compound & case & theory & remark & result \\
\hline
SiO2(101) (α-cristobalite, 4.9 single silanols/nm²) & band of the Si-O stretch of OH bonded to Hf and Si (mixed with the motion of the slab's own bonds; one mode per cell) at the reacting site after the step Hf-O-H* + HfCl4 → Hf-O-HfCl3* + HCl (earlier: HfCl4 binds at O-H and loses Cl as HCl, then H2O replaces the grafted group's Cl with OH, releasing HCl (three times)), in-plane cell area of 1.6 nm² & rev-vdW-DF2 & the product may have lower forms & mean length of the stretching bonds 1.700 Å \\
otherwise H-covered Si(001)-2×1 & band of the Ge-H stretch of GeH bonded to Ge and two Si (one mode per cell) at the reacting site after the step H2O(g) → OH* + H* (at the two atoms of one dimer (bare Ge and bare Ge)), 2.4 nm² cell & r²SCAN+rVV10 & the product may have lower forms & mean length of the stretching bonds 1.538 Å; Cartesian force constant between the bond's two atoms (along the bond) 15.2 eV/Å² \\